Simulation summary

We ran r²SCAN on Co4AgNi [P-6m2, hexagonal] and found that its mean atomic volume is 11.9 Å³ per atom.

We ran PBEsol on Fe4PtMn3 [C2/m, monoclinic] (on the lattice of Fe4PtPd3) (remark: doubtful: the run may have ended in a false, metastable or unconverged electronic or spin state) and found that its density of states N(E) averaged over approximately EF ± 0.2 eV is 1.588 states/eV per atom, its spin polarization ratio near the Fermi energy is -6.33 % and its maximum site-projected spin moment is 3.071 μ_B.

We ran PBEsol on NdRu2CP [Cmcm, orthorhombic] and found that its enthalpy of formation is -0.68 eV per atom.

When Ba2PdS [R-3m, rhombohedral] is calculated with MACE-MPA-0 (machine-learned potential), the bulk modulus B0 is 29 GPa.

We ran HISS on SrFeRhAs2 [C2, monoclinic] (remark: doubtful: it includes the strain energy of another functional's geometry) and found that its energy relative to the I-4m2 ordering is -21.88 meV per atom.

When NiRu4 [I4/mmm, tetragonal] is calculated with PET-OMat-S (machine-learned potential), the enthalpy of formation is 0.13 eV per atom.

We ran PBEsol on HfZr2VN4 [C2] and found that its mean V-site bond distance (CN = 6) is 2.200 Å.

We ran HSE06 on Mg2SSe [I41/amd] and found that its calculated energy gap is 3.19 eV.

We ran r2SCAN+D3(BJ) on H4GeNI3 [R3, rhombohedral] (remark: doubtful: it relaxed to a cell whose proportions differ from the given one's by over 8%) and found that its energy at which optical absorption first reaches 10 per micrometre is 1.891 eV, its reflectance at 589 nm is 28.97 %, its RI at 589 nm is 3.192, its k at 589 nm is 0.634, its RI at 193 nm is 2.000 and its k at 193 nm is 0.778.

We ran PBEsol on TiNbCd8 [P4/m] and found that its mean atomic volume is 19.7 Å³ per atom.

When Hf3Zr3GeSi2 [P-62m] (+0.5% biaxial strain in the (11-20) plane) is calculated with r²SCAN, the strain energy is 0.817 meV per atom and the direction-averaged in-plane stress σip (positive for tension) is 1.207 GPa.

We ran r²SCAN on BaLaFeAsO6 [Cm, monoclinic] and found that its enthalpy of formation is -2.43 eV per atom.

When fcc argon [Fm-3m, cubic] (at 8 GPa) is calculated with TASK, the average electron effective mass is 0.60 m_e. In experiments on Ar (solid, Fm-3m) at ambient pressure, the electron mass is 0.45 m_e (from Wannier series of CH3I impurity, impurity exciton spectra).

We ran r²SCAN on Hf2VSi2Ge [Cmmm, orthorhombic] and found that its enthalpy of formation is -0.33 eV per atom.

We ran r2SCAN+D3(BJ) on C8H7BrO2 [P-1, triclinic] (at 2 GPa) and found that its average electron effective mass is 5.44 m_e.

When FrNa2LiCu2P2 [C2/m, monoclinic] (at 4 GPa) is calculated with PBEsol, the longest center-to-vertex distance in the P coordination polyhedron is 2.397 Å and the (V − V0)/V0 is -15.03 %.

We ran PBEsol on MnAuCu [I4mm, tetragonal] and found that its bulk modulus B0 is 150 GPa.

When Pb3SnCd2Te6 [P-3m1, trigonal] (P-3m1 order with 0% unlike pairs) is calculated with HSE06, the calculated energy gap is 0.29 eV.

When HfTi3O8 [P422, tetragonal] is calculated with PBEsol, the 50th-percentile optical transition energy is 5.934 eV.

We ran HSE06 on Zn2AlPN4 [I-4, tetragonal] and found that its calculated minimum direct band gap is 5.035 eV.

When Hf3Ta2WN6 [P3m1, trigonal] (-3% uniaxial strain along [11-20]) is calculated with PBEsol, the mean atomic volume is 10.6 Å³ per atom.

When B20 CrGe [P213] is calculated with TASK, the magnetic moment per atom is 1.00 Bohr magnetons per atom.

When In5GaAs3Sb3 [Pmm2, orthorhombic] is calculated with r²SCAN, the a is 4.424 Å, the cell length b is 4.436 Å, the lattice parameter c is 18.80 Å, the density is 5.552 g/cc and the average nearest-neighbor distance is 2.684 Å.

We ran PBEsol+D3 on Sr2BiSbO6 [R-3, rhombohedral] (at 4 GPa) and found that its average electron effective mass is 0.47 m_e.

We ran HSE06+D3 on W2TiS5Te [Cm, monoclinic] and found that its calculated energy gap is 0.75 eV.

When cinnabar-type HgSe [P3221] (+2.4% shear strain between [11-20] and [1-100]) is calculated with optB88-vdW, the average electron effective mass is 0.60 m_e. In experiments on unstrained HgSe (zinc blende, F-43m), the electron mass is 0.03 m_e.

When NbPt6Ga [P4/mmm, tetragonal] is calculated with HSE06, the calculated energy gap is 0.00 eV.

When Ba2LiAg3Sn4 [P-4m2] is calculated with PBEsol, the mean atomic volume is 25.7 Å³ per atom.

When FePd6Co [P4/mmm, tetragonal] is calculated with OFR2, the density of states N(E) averaged over approximately EF ± 0.2 eV is 1.051 states/eV per atom, the spin polarization ratio near the Fermi energy is -53.54 % and the maximum site-projected spin moment is 3.285 μ_B.

When TiNb3Co8 [P3m1, trigonal] is calculated with vdW-DF (remark: doubtful: it includes the strain energy of another functional's geometry), the enthalpy of formation is -0.12 eV per atom.

When RuNiCuAl [P4mm] is calculated with rev-vdW-DF2, the calculated energy gap is 0.00 eV.

We ran SevenNet-0 (machine-learned potential) on Zr4TiMg5 [P4/mmm] and found that its mean atomic volume is 21.5 Å³ per atom.